formula, case, functional, remark, reverse activation energy from an intermediate [eV]
"GaN(0001), with three Cl for every four top Ga atoms", "etch step *GaCl + *N + HF(g) + HF(g) → *GaCl-F + *N-H + HF(g) (HF splitting its H-F bond over GaCl and N, with a second HF as the proton's relay), N site, starting N-Ga bonds (Å): 1.93, 1.94, 1.95, 1.98, cell 1.05 nm²", RPBE//r2SCAN+rVV10, not checked against measurements; a higher saddle may lie on the way; other bonds change too; the polar slab has an unscreened field; the product isn't quite the equation's; the saddle covers only a later part of the step; the saddle covers only part of the step, 0.78